Calculated properties

| crystal | space group | case | functional | remark | surface formation energy [J/m^2] |
|---|---|---|---|---|---|
| GeScZr | P4/nmm | (001) facet, 7.5 Å slab | r2SCAN | - | 1.01 |
| Ba₂HfO₄ | I4/mmm | (001) facet, 6.7 Å slab | revTPSS | doubtful: it includes the strain energy of another functional's geometry | 0.51 |
| AuCu₃In | Imma | (001) facet, 6.4 Å slab | PBEsol | - | 1.34 |
| CO₅Sc₅ | C2/m | (100) facet, 9.4 Å slab | HSE06 | doubtful: it includes the strain energy of another functional's geometry | 2.54 |
| GaNb₄Sb₂ | I4/mcm | (101) facet, 6.7 Å slab | r2SCAN | - | 1.81 |
| Ge₂Rh₄Y | P4₂/mnm | (001) facet, 7.7 Å slab | HSE06 | doubtful: it includes the strain energy of another functional's geometry | 2.05 |
| AgPd₂Sc₄ | R3̄m | (0001) facet, 22.2 Å slab | PBEsol | - | 1.11 |
| AlAsGaSb | Pmm2 | (010) facet, 10.5 Å slab | r²SCAN+D4+SOC | doubtful: it includes the strain energy of another functional's geometry | 0.77 |
| TaVMo | P4/nmm | (100) surface, 6.2 Å film | HSE06 | doubtful: it includes the strain energy of another functional's geometry | 3.02 |
| Al₂CaPtZn | I4mm | (100) facet, 8.2 Å slab | SevenNet-l3i5 (machine-learned potential) | - | 0.92 |
| Sc3Zn4Al2 | C2/m | (001) surface, 21.8 Å film | BLYP | doubtful: it includes the strain energy of another functional's geometry | 1.00 |
| Hf₂Ir₂La | I4/mmm | (100) facet, 6.7 Å slab | PET-OMAD-S (machine-learned potential) | - | 1.64 |
| hexagonal BiK₃ | P6₃/mmc | (0001) facet, 16.3 Å slab | LDA | doubtful: it includes the strain energy of another functional's geometry | 0.31 |
| Y2Sc2AlN5 | C2/m | (100) surface, 14.1 Å film | r2SCAN | - | 3.01 |
| CuInTe₂ | Pmn2₁ | (100) facet, 11.0 Å slab | LDA | doubtful: it includes the strain energy of another functional's geometry | 0.41 |
| Fe2P2O7 | C2/m | (010) surface, 4.0 Å film | r2SCAN | - | 0.76 |
| In₃Pt₂Y₂ | C2/m | (110) facet, 11.9 Å slab | r²SCAN+SOC | - | 1.27 |
| Pd₂SbSr | Pnma | (100) facet, 11.6 Å slab | PET-OMat-S (machine-learned potential) | - | 0.79 |
| Y4ScAg5 | P4/mmm | (110) surface, 5.0 Å film | PET-OMAD-S (machine-learned potential) | - | 0.96 |
| Pb₃SeSn₃Te₅ | P2/m | (110) facet, 11.6 Å slab | r2SCAN | - | 0.31 |
| Al₂Si₂Yb | P3̄m1 | (112̄0) facet, 8.3 Å slab | HSE06 | doubtful: it includes the strain energy of another functional's geometry | 1.02 |
| Sr | Im-3m | (111) surface, 8.1 Å film | PBEsol+D3(BJ) | doubtful: it includes the strain energy of another functional's geometry | 0.57 |
| As₂BaMgSr | Cmc2₁ | (100) facet, 4.5 Å slab | HSE06 | - | 0.66 |
| CuO₆Ru₂ | P4₂/mnm | (100) facet, 6.7 Å slab | PBEsol | - | 1.26 |